Computed values

compound; symmetry; system; method; result
KCu3O4; Pm-3n, No. 223; -; r2SCAN+U+rVV10; "rigidity modulus 67 GPa; Young's modulus E 174 GPa"
Li3V4B10F2; R-3m, No. 166; -; r2SCAN; "density 3.96 g/cm3; energy relative to competing phases 27 meV atom⁻¹; cohesive energy per atom 5.76 eV/atom; density of states at the Fermi energy 0.23 per eV per atom"
Ti3Te7; Pmmn; scheme: MBD-FI, parts: layers; HSE06+TS (on r2SCAN+D4's structures); exfoliation energy per unit area (HSE06+TS-vdW) 32.6 meV/Å²
Th2Pd6Be; Fm-3m; -; r2SCAN; formation energy per atom -0.8 eV/atom